DFT results

Task: estimate the DFT-PBEsol result for the (110) facet of HfZrAuAg [P4mm] (7.3 Å thick layer).
Answer: density of states within about 0.2 eV of the Fermi level 0.841 states/eV per atom

Task: estimate the DFT-PBEsol result for the (110) surface of V2NiCu [P4/mmm] (3.5 Å film).
Answer: density of states within about 0.2 eV of the Fermi level 1.698 states/eV per atom

Task: estimate the DFT-PBEsol result for the (11-20) facet of Au$_2$Cu$_3$InSn$_6$ [R-3] (3.7 Å thick layer) (remark: doubtful).
Answer: density of states within about 0.2 eV of the Fermi level 0.459 states/eV per atom

Task: estimate the HISS result for a (010) film of Mg3In2Ga (about 14 Å thick ({110} on the underlying tetragonal axes), with Ge for the outermost Ga) (remark: doubtful).
Answer: density of states within about 0.2 eV of the Fermi level 0.313 states/eV per atom

Task: estimate the DFT-PBEsol result for the (100) facet of CaNi$_2$Ga$_2$ [P4/nmm] (8.2 Å thick layer).
Answer: density of states within about 0.2 eV of the Fermi level 0.569 states/eV per atom

Task: estimate the DFT-PBEsol result for the (11-20) facet of Ta$_2$W [P-3m1] (9.1 Å thick layer).
Answer: density of states within about 0.2 eV of the Fermi level 0.962 states/eV per atom

Q: What does DFT-PBEsol give for a slab cut parallel to the (110) plane of Y$_3$Zn$_2$Ga (film thickness ~8 Å)?
A: The density of states within about 0.2 eV of the Fermi level is 0.784 states/eV per atom.

Q: What does hybrid DFT (HSE06) give for the (10-10) facet of Pt$_3$Cu [R-3m] (3.9 Å thick layer)?
A: The density of states within about 0.2 eV of the Fermi level is 0.798 states/eV per atom.

Q: What does HISS give for the (100) facet of YFe$_2$Ge$_2$ [I4/mmm] (3.9 Å thick layer)?
A: The density of states within about 0.2 eV of the Fermi level is 0.276 states/eV per atom, the spin polarisation near the Fermi level is 89.23 % and the largest spin moment on one atom is 2.760 μB.

Q: What does hybrid DFT (HSE06) give for the (010) facet of Y$_2$ZnSn [P2$_1$/m] (8.4 Å thick layer)?
A: The density of states within about 0.2 eV of the Fermi level is 0.696 states/eV per atom.

Q: What does DFT (r2SCAN) give for the (11-20) face of yttrium manganese silicide (YMn2Si) [#160] (thickness t = 5.8 Å) (remark: doubtful)?
A: The density of states within about 0.2 eV of the Fermi level is 0.612 states/eV per atom, the spin polarisation near the Fermi level is -17.35 % and the largest spin moment on one atom is 3.175 μB.

Task: estimate the r2SCAN+rVV10 result for the (010) surface of CoNi5 [Cmmm] (10.4 Å film).
Answer: density of states within about 0.2 eV of the Fermi level 1.077 states/eV per atom, spin polarisation near the Fermi level -79.37 % and largest spin moment on one atom 2.068 μB

Q: What does DFT-PBEsol give for the (11-20) facet of RhCu$_2$Al$_3$ [P-3m1] (4.2 Å thick layer) (remark: doubtful)?
A: The density of states within about 0.2 eV of the Fermi level is 0.390 states/eV per atom.

Q: What does DFT (LDA) give for a slab cut parallel to the (001) plane of Ir$_6$NiGa$_5$ (film thickness ~13 Å, {110}-oriented with respect to the parent cubic axes)?
A: The density of states within about 0.2 eV of the Fermi level is 0.671 states/eV per atom and the largest spin moment on one atom is 0.003 μB.

Q: What does hybrid DFT (HSE06) give for the (100) facet of HfNb$_6$Mo$_2$ [C2/m] (9.8 Å thick layer)?
A: The density of states within about 0.2 eV of the Fermi level is 0.869 states/eV per atom.

Q: What does DFT-PBEsol give for the (100) surface of La2Ir2Cu [Immm] (4.3 Å film) (remark: doubtful)?
A: The density of states within about 0.2 eV of the Fermi level is 0.711 states/eV per atom.

Q: What does rVV10 give for a sheet of NbWSSe3 [Pmn21] (3 layers)?
A: The density of states within about 0.2 eV of the Fermi level is 0.479 states/eV per atom.

Q: What does HISS give for TiNb$_2$Mo [Fm-3m]?
A: The density of states within about 0.2 eV of the Fermi level is 1.257 states/eV per atom and the mean Fermi velocity is 5.023 10⁵ m/s.

Task: estimate the DFT-PBEsol result for the (001) facet of LiCeSn$_2$ [Cmcm] (9.0 Å thick layer).
Answer: density of states within about 0.2 eV of the Fermi level 2.598 states/eV per atom, spin polarisation near the Fermi level 84.66 % and largest spin moment on one atom 0.798 μB

Q: What does r2SCAN+SOC give for YSc$_2$Sb$_3$ [I4/mmm]?
A: The density of states within about 0.2 eV of the Fermi level is 0.136 states/eV per atom.

Q: What does DFT-PBEsol give for a slab cut parallel to the (010) plane of HfCo$_6$Zn$_5$ (film thickness ~12 Å, {110}-oriented with respect to the parent cubic axes, Hg in place of the outermost Zn)?
A: The density of states within about 0.2 eV of the Fermi level is 0.987 states/eV per atom, the spin polarisation near the Fermi level is -52.36 % and the largest spin moment on one atom is 1.217 μB.

Task: estimate the DFT (r2SCAN) result for the (110) facet of PtAuGa$_2$ [Pmc2$_1$] (9.3 Å thick layer).
Answer: density of states within about 0.2 eV of the Fermi level 0.285 states/eV per atom

Q: What does HISS+SOC give for ordered ScAs$_{0.5}$Sb$_{0.5}$ [P4/mmm]?
A: The density of states within about 0.2 eV of the Fermi level is 0.067 states/eV per atom.

Q: What does HSE12s give for the (010) surface of SrPdNiGa5 [Imm2] (7.1 Å film)?
A: The density of states within about 0.2 eV of the Fermi level is 0.453 states/eV per atom.